CuAgIn2Se2Te2 (space group P1), +1.5% shear strain between [010] and [100] by PBEsol+D3 → strain-induced change in total energy 0.431 meV/atom, shear stress τ 0.322 GPa
Tl2TeSeO6F2 (space group Pm) by HSE06 (remark: doubtful: it includes the strain energy of another functional's geometry) → enthalpy of mixing ΔH$_{mix}$ from the P21/m end members TlSeO$_{3}$F and TlTeO$_{3}$F -1.438 meV/atom
ordered Sn$_{0.875}$Si$_{0.125}$ (space group No. 160), (11$\bar{2}$0) in-plane biaxial strain of +0.75% by HSEsol → theoretical band gap 0.0 eV
CsNa$_{2}$P (space group No. 160) by PBEsol → elastic constant C$_{44}$ 2.42 GPa, Poisson's ratio ν$_{H}$ in the Hill approximation 0.284
Li$_{2}$TlAlSe$_{4}$ (space group No. 82), (001) in-plane biaxial strain of -2% by HSE06 → theoretical E$_{g}$ (direct) 2.344 eV
Al2SSeTe (space group Cm) by r²SCAN (remark: doubtful: two programs disagree under PBEsol) → electron band mass 0.48 m₀
Sr2BiInS5 (space group Cmc21) by PET-OMat-S+D3(BJ) (machine-learned potential) → enthalpy of formation -1.4 eV atom⁻¹
PdNiGe (space group No. 129), [110] axis strained by +1.5%, remaining dimensions unchanged by LDA (VWN) → DOS near E$_{F}$ (about ±0.2 eV) 0.176 states/eV per atom
LuCuO$_{2}$ (space group No. 166) by r2SCAN+D3(BJ)-ATM (remark: doubtful) → m$_{h}$* (harmonic average over directions) 2.195 m₀
BeCd2O3 (space group Imm2), on the lattice of BeZn2O3 by PBE0 → theoretical E$_{g}$ (direct) 2.990 eV
InMnVBr$_{6}$ (space group No. 149) by r²SCAN → lowest optical phonon frequency at Γ (imaginary shown as negative) 37.41 cm⁻¹
Cs$_{2}$ScInTe$_{4}$ (space group No. 5) by PBEsol → m$_{h}$* (harmonic average over directions) 0.938 m₀, VRH shear modulus G 5.79 GPa, E$_{VRH}$ 14.91 GPa, Poisson's ratio ν$_{H}$ in the Hill approximation 0.288, longitudinal acoustic velocity (polycrystalline average) 2.049 km/s
V$_{2}$Ru$_{3}$Zn (space group No. 123), ε_[001] = -0.8%, uniaxial by r²SCAN (remark: without LO-TO splitting) → highest Γ-point phonon frequency 325 cm⁻¹
Ca$_{2}$YAuO$_{6}$ (space group No. 225) by PBEsol (remark: without LO-TO splitting) → highest Γ-point phonon frequency 817 cm⁻¹
GeSi$_{2}$ (space group No. 141), under an applied pressure of 0.5 GPa by LDA → volume per atom 20 Å³ per atom
4H-germanium, [11$\bar{2}$0] axis strained by -2.4%, remaining dimensions unchanged by HSE06 → average nearest-neighbor distance 2.431 Å, distance from germanium to the closest atom in its first coordination shell 2.431 Å, maximum distance from Ge to its first-shell neighbors 2.466 Å